Calculated properties

With r2SCAN+rVV10 shifted to the HSE06 gap, we obtain for orthorhombic V(CN<sub>2</sub>)F (Cmcm, No. 63) a refractive index in the long-wavelength limit of 2.33, an ion-clamped dielectric constant of 5.41, an index of refraction at 589 nm of 2.51, a long-wavelength Δn of 0.422, a birefringence at 589 nm of 0.607 and an Abbe no. of 7.3.